Computed values

a Si dangling bond (backed by two Si and one O) with Sb in place of the Si near the interface of Al2O3 on Si(001), 0.6 Å into the Si from interface 2, the lower (001) face of Si against Al2O3; HSE06 hybrid DFT (remark: one site in one model; not checked against measurements); passivation reaction energy (negative if exothermic) exchanging atoms with rhombohedral Sb and Si (Fermi level at mid-gap of Si) -0.58 eV
SiO$_2$ layer on Si$_{0.75}$Ge$_{0.25}$(001) strained to match silicon in-plane, Si dangling bond (backed by two Si and one Ge, a centre of the Pb family) with Sb in place of the Si near the interface, z = 0.9 Å into Si$_{0.75}$Ge$_{0.25}$, with z = 0 at interface 1; r2SCAN meta-GGA (remark: one site in one model; not checked against measurements); passivation reaction energy (negative if exothermic) exchanging atoms with rhombohedral Sb and Si (Fermi level at mid-gap of Si0.75Ge0.25) -0.91 eV